At the optB88-vdW level, a tungsten substitutional on scandium (next to 3 C) in Sc₃GaCN in P3̄m1, trigonal (1 in 18) (remark: doubtful: it includes the strain energy of another functional's geometry) shows a substitution energy of -1.33 eV.
At the PBEsol level, a neutral vacant aluminum site (site 4 of 7) in Ti₄NbAl₁₁ in P4mm, tetragonal (64-atom cell, from the pure elements) shows a formation energy of 2.42 eV.
According to PBEsol, a thin (112̄0)-oriented layer of RbRuF₆ (about 8 Å thick) has a largest spin moment on one atom of 1.707 μB.
According to HSE06, Ga substituting for Al (8-fold site) in Sc3Co2Al4 in P-6 (1 in 12) (remark: doubtful: the cell isn't fully relaxed) has a density of states within about 0.4 eV of the Fermi level of 0.261 states/eV per atom, a spin polarisation near the Fermi level of -0.75 %, a net spin moment of the cell of 3.632 μB and a largest spin moment on one atom of 1.607 μB.
At the PBEsol level, neutral antisite gold on the aluminum sublattice in MnAu₂Al in P6₃/mmc, hexagonal (32-atom cell) (remark: doubtful) shows a net spin moment of the cell of 33.9 μB.
According to r2SCAN, a neutral Br vacancy in K3OBr in P4/mbm (30-atom cell) has a net spin moment of the cell of 1 μB and a largest spin moment on one atom of 0.014 μB.
At the r2SCAN level, a sheet of GeTe shows an ionization energy of 4.84 eV.
According to LDA, the (010) surface of Pb₃SeTe₂ in Pmmn, orthorhombic (12.7 Å film) has an electron affinity of 3.85 eV.
According to PBEsol, the (001) surface of KAs in P212121 (5.8 Å film) has an ionization energy of 2.11 eV.
According to vdW-DF3-opt1, the (10-10) surface of Ta2Ni3Zn in P63/mmc (12.6 Å film) has a density of states within about 0.2 eV of the Fermi level of 1.109 states/eV per atom.
At the PET-MAD-S 1.6 (machine-learned potential) level, a rhodium substitutional on platinum (next to 12 Pt) in Pt₇Cu in Fm3̄m, cubic (1 in 28) shows a substitution energy of -0.20 eV.
At the PET-OMAD-S (machine-learned potential) level, YMoN₃ in Cmcm, orthorhombic shows a formation energy of -1.04 eV/atom.
At the HSE06 level, the (010) surface of Ag2GaS3 in Cc (6.0 Å film) (remark: doubtful: it includes the strain energy of another functional's geometry) shows a surface energy of 0.47 J/m2.
According to r2SCAN+D3(BJ)-ATM, Sb substituting for Se (site 2 of 10) in a sheet of Hf3ZrTiSe10 (1 in 20) has a substitution energy of 2.68 eV.
At the N12 level, a lutetium substitutional on gold (next to 10 Au and 2 Sn) in Au₅Sn in R32, rhombohedral (1 in 20) (remark: doubtful: it includes the strain energy of another functional's geometry) shows a substitution energy of -1.78 eV.
According to r2SCAN, MgHf₂Zr₂N₅ in Cm, monoclinic has a formation energy of -1.91 eV/atom.
According to r2SCAN, CsRbH2Br4 in I422 has a mean electron effective mass of 0.37 m_e.
At the HSE06 level, Sr2SbAsO6 in C2/m shows a calculated band gap of 1.89 eV.
According to r2SCAN, Cu₈In₆Sn₆BiSb₃ in Pm, monoclinic has a density of states within about 0.4 eV of the Fermi level of 0.350 states/eV per atom and an energy of mixing from Cu4In3Sn3Sb2 and Cu4In3Sn3Bi2 in the R3m structure of 1.556 meV/atom.
According to PBEsol, Be₂SeTe in I4̄2d, tetragonal has a volume of 19.3 Å³/atom.
At the SevenNet-l3i5 (machine-learned potential) level, the (110) surface of SrV₂O₆ in C2/m, monoclinic (6.7 Å film) shows a surface energy of 0.27 J/m2.
According to PBEsol, the (100) surface of SrNbNO₂ in I4cm, tetragonal (11.1 Å film) has an ionization energy of 4.87 eV.
According to HSE06, Zn₂GaPN₄ in Pmn2₁, orthorhombic has a formation energy of -0.50 eV/atom.
At the PBEsol level, Na₄Ag₂ICl₅ in C2/m, monoclinic shows a density of 3.719 g/cm³, a mean distance to the nearest neighbour of 2.733 Å, a lattice constant a of 6.893 Å, a lattice constant b of 12.04 Å, a lattice constant c of 6.882 Å and a β of the conventional cell of 106.8 °.